DFT results

We ran WC on Ag₂InBS₄ (I-4, no. 82) and found that its formation enthalpy is -0.36 eV per atom. We ran SevenNet-l3i5 (machine-learned potential) on IrCo₂AlGa₂ (I4mm, no. 107) and found that its formation enthalpy is -0.47 eV per atom. When Sc₃Ni₆Zn₂In (Immm, no. 71) is calculated with r²SCAN, the formation enthalpy is -0.42 eV per atom. We ran HSE06 on BeMgSi₂As₄ (I-42m, no. 121) and found that its formation enthalpy is -0.29 eV per atom. We ran LAK on VMo (Cmmm, no. 65) and found that its formation enthalpy is -0.09 eV per atom. When Na₂HfF₆ (P-31m, no. 162) is calculated with r²SCAN, the formation enthalpy is -3.65 eV per atom. We ran PBEsol on Cu₃VSe₃Te (R3m, no. 160) and found that its formation enthalpy is -0.40 eV per atom. When NaMgP (P-6m2) is calculated with AM05, the formation enthalpy is -0.36 eV per atom. When Mg₂STe (R3m, no. 160) is calculated with HSE06, the formation enthalpy is -1.24 eV per atom. We ran LDA on BaZn (R-3m) (remark: doubtful: it includes the strain energy of another functional's geometry) and found that its formation enthalpy is -0.12 eV per atom. We ran LDA on Al3BN2P2 (P-4m2) (remark: doubtful: it includes the strain energy of another functional's geometry) and found that its formation enthalpy is -0.88 eV per atom. When In₄GaAlAs₆ (P3m1, no. 156) is calculated with PET-OMAD-S+D3(BJ) (machine-learned potential), the formation enthalpy is -0.16 eV per atom.